Formula; Case; Method; Remark; Result
amorphous In-Ga-Zn-O (In:Ga:Zn = 4:1:1); "O atom (bonded to 2 In and 1 Ga; 2.57 Å from the defect) at an O vacancy holding one H (charge +1; as H on metal; the missing O was bonded to 3 In and 1 Zn; nearest metals In at 2.0 Å, In at 2.2 Å, Zn at 2.3 Å, In at 2.4 Å and Zn at 3.2 Å)"; LAK on r2SCAN geometries; "such values missed their lab check; a learned potential made the glass"; oxygen-17 quadrupolar coupling C_Q 4.73 MHz
the aqueous conversion of [Cr(C2H7NO)(H2O)5]³⁺ (octahedral, quartet, ligand bound by 1 alcohol O, protonated at amine N) to [Cr(C2H8NO)(OH)(H2O)4]³⁺ (octahedral, quartet, ligand bound by 1 alcohol OH, protonated at amine N and coordinated alcohol O); "balanced by liquid water; ligand, in any protonation state: ethanolamine"; LC-ωPBE-D3(BJ)/SMD//B3LYP-D4 with no outer waters; not checked against measurements; ΔG⦵ at 25 °C 0.6 kJ/mol
Co-doped Σ3 (111)[1-10] coherent twin grain boundary of fcc Cu; Cu-site substitution, solute areal density 1.51 nm⁻²; PBEsol + Landauer transport; "the same calculation in r2SCAN missed its lab check on pure metals' clean boundaries; the solute hardly binds there; the solute's site lies off the boundary plane; the functionals differ widely on the added resistance; what a magnetic solute adds depends strongly on the functional; may not be converged"; "segregation-induced change in GB specific resistance 0.132 fΩ m²; resistance-area product 0.158 fΩ m²; mean electron reflection probability 15.0 %; Landauer conductance divided by cross-sectional area 0.9476 ×10¹⁵ S/m²"
gas-phase ligand exchange Ni(CH2CHCH2)Cp + SiH2Cl2 → NiCpCl + SiH2ClCH2CHCH2; -; ωB97X-D3(BJ); -; "ΔS_act at 298 K and 1 bar (triplet PES, separated reactants as reference) -159.1 J/(mol K); zero-point vibrational energy (ZPVE) contribution to the enthalpy of activation from the isolated reactants on the triplet surface 0.0 kJ/mol"